First-principles data

[DFT (r2SCAN)] Li3CmAs2 (P-3m1): spin-orbit-corrected formation energy per atom = -1.093 eV/atom, Fermi-level density of states g(E_F) in the presence of SOC = 0.014 per eV per atom
[DFT (r2SCAN)] CmS (Fm-3m): spin-orbit-corrected formation energy per atom = -2.117 eV/atom, Fermi-level density of states g(E_F) in the presence of SOC = 0.47 per eV per atom
[DFT (r2SCAN)] CuCm2O4 (I4/mmm): spin-orbit-corrected formation energy per atom = -2.717 eV/atom, Fermi-level density of states g(E_F) in the presence of SOC = 0.31 per eV per atom
[DFT (r2SCAN)] Sr2Cu2CmRuO9 (P3m1): spin-orbit-corrected formation energy per atom = -1.926 eV/atom, Fermi-level density of states g(E_F) in the presence of SOC = 0.10 per eV per atom
[DFT (r2SCAN)] Pt2Cm5O12 (C2/m): spin-orbit-corrected formation energy per atom = -2.607 eV/atom, Fermi-level density of states g(E_F) in the presence of SOC = 0.46 per eV per atom
[DFT (r2SCAN)] Pa2CmO6 (P-3m1): spin-orbit-corrected formation energy per atom = -3.877 eV/atom, Fermi-level density of states g(E_F) in the presence of SOC = 0.48 per eV per atom
[DFT (r2SCAN)] CsCm2F8 (C2/m): spin-orbit-corrected formation energy per atom = -3.765 eV/atom, Fermi-level density of states g(E_F) in the presence of SOC = 0.66 per eV per atom
[DFT (r2SCAN)] CmZr2F12 (C2/m): spin-orbit-corrected formation energy per atom = -3.850 eV/atom, Fermi-level density of states g(E_F) in the presence of SOC = 0.36 per eV per atom